α-cristobalite SiO2(101) with 4.9 single silanols per nm², gain peak (mostly the O-H stretch of OH bonded to Hf and Si) in the infrared difference spectrum (after less before, reacting groups only, field normal to the surface, 20 cm-1 line width) of the step O-Hf(OMe)3* → O-HfH(OMe)2* + H2C=O (earlier: Hf(OMe)4 monomer binds at O-H and loses OMe as MeOH), 1.6 nm² cell by r2SCAN+rVV10 (remark: not checked against measurements; the product may have lower forms) -> per-cell gain in infrared absorption intensity, given as that of one equally tall line 2.9 km/mol
Si(001)-(2×1) surface terminated with hydrogen except at the reaction site, gain peak (mostly the Si-H stretch of SiH bonded to three Si) in the infrared difference spectrum (after less before, reacting groups only, field normal to the surface, 20 cm-1 line width) of the step H2O(g) → OH* + H* (at the two atoms of one dimer (bare Si and bare Ge)), 2.4 nm² supercell by r2SCAN+rVV10 (remark: not checked against measurements; the product may have lower forms) -> per-cell gain in infrared absorption intensity, given as that of one equally tall line 21 km/mol